DFT results

1. Fe5Zn [Cmmm]: MACE-MPA-0 (machine-learned potential) (remark: without LO-TO splitting) highest-frequency Γ mode without LO–TO splitting 275 1/cm
2. BaSnTi2O6 [P4mm], fluorine at the oxygen position (F_O) (site 4 of 4), 1 in 24: r²SCAN+D3(BJ) (remark: doubtful: the moment doesn't fit the electron count, so bands are partly filled on this k-mesh) net magnetic moment of the simulation cell (spin only) 0.778 μB, highest spin magnetic moment among all atomic sites 0.150 μB
3. Al2NP [Cm], (010) surface, 3.5 Å film: HISS ionization potential (IP) 6.8 eV
4. Sc3CoPd2 [P4/mmm]: r2SCAN D(E) averaged from about 0.4 eV below to about 0.4 eV above EF 0.539 states/eV per atom, near-EF spin polarization 10.33 %, highest spin magnetic moment among all atomic sites 1.453 μB